Computed values

Task: estimate the DFT-PBEsol result for MoWAl [I4mm].
Answer: lowest ω$_{opt}$(Γ) (< 0 if imaginary) 165.2 cm^-1, phonon contribution to the basal-plane electrical resistivity at room temperature 54.32 μΩ-cm, ρ$_{c}$ (phonon-limited, 300 K) 32.33 μΩ-cm, electron-phonon coupling constant λ 1.181 and electron mean free path (EMFP) at room temperature 2.921 nm

Task: estimate the DFT-HSE06 result for trigonal NiPtSb$_{2}$ [P$\bar{3}$m1].
Answer: Debye temperature derived from elastic moduli 258.5 K

Task: estimate the DFT-HSE06 result for tetragonal CuAg$_{2}$Al [I4/mmm] (remark: doubtful: it relaxed to a cell whose proportions differ from the given one's by over 8%).
Answer: density of states within about 0.2 eV of the Fermi energy 0.232 states/eV per atom, mean Fermi velocity ⟨v$_{F}$⟩ 14.97 10⁵ m/s, VRH shear modulus G 26.69 GPa, E$_{VRH}$ 73.86 GPa, elastic constant C$_{11}$ 136.6 GPa and elastic constant C$_{12}$ 80.98 GPa

Task: estimate the HISS result for orthorhombic NbPt$_{2}$ [Immm] (ε_[010] = +3%, uniaxial) (remark: without LO-TO splitting).
Answer: highest Γ-point phonon frequency 197 cm^-1

Task: estimate the DFT-HSE06 result for cubic Pt$_{6}$MgAl [Fm$\bar{3}$m].
Answer: lowest ω$_{opt}$(Γ) (< 0 if imaginary) 43.58 cm^-1

Q: What does DFT-HSE06 give for SrTiF6 [Fm-3m] (on the lattice of SrSnF6)?
A: The average nearest-neighbor distance is 1.962 Å and the mean Ti-site bond distance (CN = 6) is 1.884 Å.

Task: estimate the DFT-HSE06 result for tetragonal HfTiRuZn [I4/mmm].
Answer: formation energy per atom -0.5 eV atom⁻¹

Task: estimate the DFT-r2SCAN result for orthorhombic Hf$_{3}$Pd$_{3}$CuAu$_{2}$In$_{3}$ [Imm2].
Answer: density of states within about 0.4 eV of the Fermi energy 0.390 states/eV per atom, maximum zone-centre vibrational frequency of the computational cell 165.3 cm^-1 and energy of mixing ΔE$_{mix}$ (reference states: HfPdCuIn and HfPdAuIn, both in space group F$\bar{4}$3m) 4.313 meV atom⁻¹

Task: estimate the DFT-HSE06 result for orthorhombic zirconium germanate [Cmmm].
Answer: calculated band gap 3.1 eV

Q: What does DFT-r2SCAN give for rhombohedral molybdenum disulphide [R$\bar{3}$m]?
A: The density of states within about 0.4 eV of the Fermi energy is 0.443 states/eV per atom.

Task: estimate the DFT-PBEsol result for KAlS2 [I-4m2].
Answer: m$_{e}$* 0.41 m_0

Task: estimate the BEEF-vdW result for tetragonal TiNb$_{2}$Ga [P4$_{2}$/mmc].
Answer: calculated band gap 0.0 eV

Task: estimate the PET-MAD-S 1.6 (machine-learned potential) result for monoclinic Sr$_{2}$Au$_{4}$ZnAgAl$_{4}$ [C2/m] (at 2 GPa).
Answer: cell volume per atom 20 Å³/atom

Task: estimate the DFT-PBEsol result for pyrite-type magnesium peroxide (biaxially strained by -0.5% in the (001) plane).
Answer: cell volume per atom 9 Å³/atom

Task: estimate the DFT-HSE06 result for monoclinic BeZn$_{3}$Hg$_{2}$S$_{5}$Se [Cm].
Answer: calculated min. direct gap 1.692 eV

Q: What does PET-OMat-S (machine-learned potential) give for rhombohedral Mg$_{2}$Zn$_{3}$S$_{3}$Se$_{2}$ [R3m]?
A: The direction-averaged lattice contribution to the thermal conductivity at room temperature is 8.237 W/(m·K), the κ$_{lat}$ ⊥ c at room temperature is 9.647 W/(m·K), the lattice thermal conductivity κ$_{L}$ along c at room temperature is 5.417 W/(m·K) and the Tr(κ$_{L}$)/3 at room temperature with zero isotopic mass variance is 8.539 W/(m·K).

Q: What does MACE-MPA-0 (machine-learned potential) give for Cr2NiPt5 [I4/mmm]?
A: The VRH shear modulus G is 108.3 GPa, the E$_{VRH}$ is 281.9 GPa, the maximum zone-centre vibrational frequency of the computational cell is 222.6 cm^-1, the energy of mixing ΔE$_{mix}$ (reference states: CrPt$_{3}$ and CrNi$_{3}$, both in space group Pm$\bar{3}$m) is -12.7 meV atom⁻¹, the Poisson's ratio ν$_{H}$ in the Hill approximation is 0.301 and the isotropic aggregate V$_{P}$ is 4.850 km/s.

Task: estimate the HISS result for orthorhombic ZrTiTa$_{2}$Mo$_{6}$ [Amm2] (remark: doubtful: it includes the strain energy of another functional's geometry).
Answer: energy of mixing ΔE$_{mix}$ (reference states: TiTaMo$_{3}$ and ZrTaMo$_{3}$, both in space group Fmm2) 4.024 meV atom⁻¹

Q: What does DFT-HSE06 give for IrPtSi [F-43m]?
A: The formation energy per atom is -0.8 eV atom⁻¹.

Task: estimate the PBEsol+DMFT result for tetragonal Pd$_{4}$Se [P$\bar{4}$2$_{1}$c].
Answer: largest lasting magnetic moment of any d shell in the paramagnetic regime 0.027 μB, largest unscreened (instantaneous) d-shell local moment 0.694 μB and quasiparticle mass renormalisation 1.083

Task: estimate the rev-vdW-DF2 result for Mn2CoZn [P4mm] (+0.75% biaxial strain in the (100) plane).
Answer: density of states within about 0.2 eV of the Fermi energy 1.089 states/eV per atom, mean Fermi velocity ⟨v$_{F}$⟩ 1.636 10⁵ m/s, spin polarization around the Fermi energy 12.17 % and largest local magnetic moment (spin contribution) 3.246 μB

Q: What does optB86b-vdW give for NbTaW4 [Cmmm]?
A: The formation energy per atom is -0.1 eV atom⁻¹.

Task: estimate the DFT-r2SCAN result for tetragonal Li$_{2}$AgZn [P4/mmm] (at 6 GPa) (remark: without LO-TO splitting).
Answer: highest Γ-point phonon frequency 451 cm^-1

Task: estimate the DFT-r2SCAN result for tetragonal BaHgAsH [P4/nmm] (biaxially strained by -1.5% in the (001) plane).
Answer: density of states within about 0.2 eV of the Fermi energy 0.074 states/eV per atom, strain energy E$_{s}$ 2.389 meV atom⁻¹ and average of the two in-plane principal stresses (tension taken as positive) -1.114 GPa

Experimentally, HfO2 (phase not stated) has a thermal conductivity of 1.14 W/(m K) (298 to 698 K).
Task: estimate the DFT-r2SCAN result for polar orthorhombic hafnia [Pca2$_{1}$].
Answer: lowest ω$_{opt}$(Γ) (< 0 if imaginary) 122.0 cm^-1, direction-averaged lattice contribution to the thermal conductivity at room temperature 11.26 W/(m·K) and Tr(κ$_{L}$)/3 at room temperature with zero isotopic mass variance 11.30 W/(m·K)

Q: What does DFT-HSE06 give for cubic CdAl$_{3}$N [Pm$\bar{3}$m] (remark: without LO-TO splitting)?
A: The highest Γ-point phonon frequency is 373 cm^-1.

Task: estimate the SevenNet-l3i5 (machine-learned potential) result for orthorhombic GaAl$_{3}$Sb$_{3}$As [Pmm2] (biaxially strained by +0.75% in the (100) plane) (remark: without LO-TO splitting).
Answer: highest Γ-point phonon frequency 297 cm^-1

Q: What does PET-OMat-S (machine-learned potential) give for rhombohedral vanadium(III) oxide (+2% (11$\bar{2}$0) biaxial strain, out-of-plane dimension fixed) (remark: doubtful: it relaxed to a cell whose proportions differ from the given one's by over 8%)?
A: The lowest ω$_{opt}$(Γ) (< 0 if imaginary) is 194.3 cm^-1.

Task: estimate the r²SCAN+D3(BJ) result for orthorhombic VW$_{2}$MoSi$_{8}$ [Pmmm].
Answer: density of states within about 0.4 eV of the Fermi energy 0.239 states/eV per atom

Task: estimate the TPSS result for I2BrF [C2/m] (remark: doubtful: it includes the strain energy of another functional's geometry).
Answer: formation energy per atom -0.5 eV atom⁻¹

Q: What does PET-OMAD-S (machine-learned potential) give for orthorhombic KInS [Pnma]?
A: The lowest ω$_{opt}$(Γ) (< 0 if imaginary) is -116.6 cm^-1.

Q: What does DFT-PBEsol give for orthorhombic SnGeSi$_{2}$O$_{8}$ [Cmm2]?
A: The cell volume per atom is 9 Å³/atom.